Task: estimate the RPBE on r2SCAN geometries result for vacancy-mediated Li diffusion in tantalum disilicide (P6₂22) (replacing silicon, with a silicon-site vacancy as its partner) (remark: not checked against measurements; a lower, disordered structure isn't counted).
Answer: solute–vacancy binding enthalpy at 0 K (positive when the pair is bound) -0.13 eV

Task: estimate the HSE06 on r2SCAN geometries result for a Ga atom (neighbours O at 1.78, 1.79 and 1.82 Å; H at 1.71 Å; nearest metal In at 3.14 Å; 1.71 Å from the defect) at an O vacancy holding one H (charge +1; as H on metal; the missing O was bonded to 3 In and 1 Ga; nearest metals In at 2.0 Å, Ga at 2.0 Å, In at 2.7 Å, In at 3.3 Å and Ga at 3.6 Å) in a-In–Ga–Zn–O with cation ratio In:Ga:Zn = 2:1:1 (remark: such values missed their lab check; a learned potential made the glass).
Answer: ⁷¹Ga quadrupolar coupling constant C_Q 22.7 MHz and quadrupolar asymmetry parameter η_Q 0.29

Task: estimate the r2SCAN meta-GGA result for an O atom (bonded to 2 In, 1 Ga and 1 Zn; 2.83 Å from the defect) at interstitial H (charge -1; as H on metal; nearest metals Zn at 1.7 Å, Zn at 1.7 Å, In at 2.6 Å, Ga at 3.3 Å and Zn at 3.3 Å) in amorphous InGaZnO4 (remark: not checked against measurements; a learned potential made the glass; usually not the lowest form at this charge; without the cell's charged background, about 0.2 eV higher per unit of positive charge; with the core hole its sign may differ).
Answer: initial-state O 1s binding energy relative to the average for oxygen in the defect-free film 0.34 eV and initial-state O 1s core-level shift (CLS) from the same atom's binding energy in the pristine structure 0.04 eV

Q: What does r2SCAN+rVV10 give for the (100) surface of antipolar orthorhombic (Pbca) ZrO2 (long axis a, with water at a chemical potential of -1.0 eV from a free molecule's energy at 0 K, lowest termination found) (remark: this method missed its lab check)?
A: The surface energy is 1.11 J/m².

Task: estimate the r2SCAN+rVV10 result for B substituting for S in 2H-molybdenum(IV) sulfide (P6₃/mmc).
Answer: Bader charge of the B atom in charge state -1 -0.34 e

Q: What does rev-vdW-DF2 give for the band of the O-H stretch of hydrogen-bonded OH bonded to Al (one mode per cell) on AlN(0001) with a full mixed monolayer on the first-layer Al atoms (75% OH, 25% H₂O) (slab model with a cell area of 1.0 nm²) (remark: the slab has an unscreened polarization field)?
A: The harmonic wavenumber is 3528 1/cm.

Task: estimate the transition-state theory on rev-vdW-DF2//r2SCAN+rVV10 result for (cyclopentadienyl)tris(dimethylamido)hafnium adsorbed on a full inhibitor layer of 3-hexyne (bound by hexyne → C6H9* + ½ H2; 3.4 per nm²), less one molecule per cell, on pristine W(110) (1.48 nm² slab cell, gas phase at 10 Pa) (remark: not checked against measurements; with estimated vibrations).
Answer: log10(equilibrium coverage) of the molecularly adsorbed species at 250 °C, as a fraction of sites and with reactions neglected -9.2

Q: What does r2SCAN + defect scattering theory give for Cu substituting for Si in vanadium disilicide (P6₂22) (remark: not checked against measurements; only the initial slope, as a whole at.% may add far less)?
A: The direction-averaged residual resistivity per atomic percent in the dilute limit is 38.5 μΩ cm per at.%, the dρ_0,a/dc (c → 0) is 47.1 μΩ cm per at.% and the Δρ_0,c per at.% in the dilute limit is 21.3 μΩ cm per at.%.